Simulation summary

TiCrAlC (P-3m1), -1% biaxial strain in the (0001) plane by WC → mean density of states in a window of roughly ±0.2 eV centred on E_F 0.482 states/eV per atom, energy relative to the unstrained structure 2.620 meV per atom, average in-plane stress (tensile positive) -3.463 GPa
ordered OsGe0.25Si0.75 (R3), +1.5% biaxial strain in the (11-20) plane by DFT-PBEsol (remark: doubtful) → orientationally averaged effective hole mass (harmonic average) 0.845 m₀
AgAuO (Cmme), +2.4% uniaxial strain along [100] by r²SCAN+D4 → CBM effective mass 0.52 m₀
ordered SrHf0.5Ti0.5O3 (P4/mmm) by DFT-PBEsol → density ρ 6.464 g/cc, mean NN distance 2.136 angstrom, lattice parameter a 5.639 angstrom, unit-cell parameter c 4.020 angstrom, ⟨d_NN⟩ (Ti site, 6-fold coordination) 1.962 angstrom
Sc2YBAs4 (Pmmm), at 5 GPa by DFT-PBEsol → mean density of states in a window of roughly ±0.2 eV centred on E_F 0.402 states/eV per atom
Ag2S (P43212) by DFT (LDA) → mean density of states in a window of roughly ±0.4 eV centred on E_F 0.152 states/eV per atom, largest normal-mode wavenumber at the simulation cell's Brillouin-zone center 305.0 cm-1
2H-WSSe, +2% biaxial strain in the (0001) plane, other dimensions held by PET-OMat-S+D3(BJ) (machine-learned potential) → lowest zone-center optical phonon frequency (negative if imaginary) 21.83 cm-1
ordered Cd0.5Hg0.5S0.5Te0.5 (P3m1), +1.6% biaxial strain in the (0001) plane by DFT-PBEsol (remark: without LO-TO splitting) → highest-frequency Γ mode without LO–TO splitting 254 cm-1
ordered GeS0.5Se0.25Te0.25 (Pm), +3% biaxial strain in the (001) plane, other dimensions held by rev-vdW-DF2 → orientationally averaged effective hole mass (harmonic average) 0.771 m₀, energy relative to the unstrained structure 10.68 meV per atom, average in-plane stress (tensile positive) 2.298 GPa
PdCo3Si2 (P-3m1), at 3 GPa by DFT-PBE → cell volume per atom 12 A^3/atom
InAl2 (I4/mmm) by r²SCAN+rVV10 (remark: doubtful) → mean Fermi speed 12.21 10⁵ m/s
LiC (Immm) by PBEsol+D3 → computed E_gap 3.2 eV